Relaxed structures from a DFT study of an ordered monolayer of the phosphonic acid C6H7O3P (R-PO(OH)2 → RPO3H* + ½ H2, R = phenyl) on bare Nb(110)

They can include metastable forms, forms that only their symmetry keeps from distorting, and reference structures, such as a clean host or a free molecule. Many lattices were held, and may come from another functional. Learned potentials proposed many of the starting structures, and made any amorphous part.

A slab (12 C, 12 H, 28 Nb, 6 O and 2 P atoms), relaxed in rev-vdW-DF2 with the first 14 atoms held:
60
Lattice="-9.509 2.6895 0 -0.9509 -5.3791 0 0 0 36" pbc="T T F"
Nb -2.853 -4.034 1
Nb -9.509 -1.345 1
Nb -6.656 -1.345 1
Nb -3.804 -1.345 1
Nb -0.951 -1.345 1
Nb -7.607 1.345 1
Nb -4.754 1.345 1
Nb -7.607 -2.69 3.329
Nb -4.755 -2.69 3.329
Nb -1.902 -2.69 3.329
Nb -8.558 0 3.329
Nb -5.705 0 3.329
Nb -2.853 0 3.329
Nb 0 0 3.329
Nb -2.805 -4.052 5.647
Nb -3.811 -1.354 5.585
Nb -6.714 -1.325 5.628
Nb -4.815 1.338 5.59
Nb -0.896 -1.355 5.677
Nb -9.48 -1.334 5.707
Nb -7.623 1.353 5.708
Nb -4.714 -2.758 7.805
Nb -3.038 -0.014 7.869
Nb -10.412 -2.697 7.997
Nb -1.828 -2.609 7.959
Nb -5.787 -0.089 7.977
Nb -7.542 -2.805 8.148
Nb -8.567 0.053 8.207
O -1.661 -0.733 9.469
O -1.51 -3.905 9.686
C -4.217 -4.01 9.864
C -5.785 -2.061 9.906
C -4.429 0.474 9.883
C -4.399 -2.571 9.975
C -5.799 1.084 10.002
P -2.67 -4.753 10.319
C -6.917 -2.893 10.25
H -5.908 -1.056 10.283
O -8.667 0.133 10.389
H -3.623 -1.985 10.472
H -4.294 -0.358 10.582
H -6.526 0.494 10.559
H -7.722 -2.549 10.907
P -9.053 -0.137 11.842
O -1.433 0.348 11.788
H -0.881 -4.56 12.028
O -9.399 -1.642 12.123
H -1.033 -1.091 12.075
O -0.802 -2.054 12.347
H -6.522 -1.549 12.342
C -6.53 -0.628 12.926
C -7.664 0.205 12.931
H -4.528 -0.937 13.66
C -5.41 -0.291 13.684
C -7.684 1.333 13.762
H -8.572 1.96 13.814
C -5.416 0.866 14.468
C -6.561 1.663 14.523
H -4.532 1.136 15.05
H -7.532 -2.825 15.154
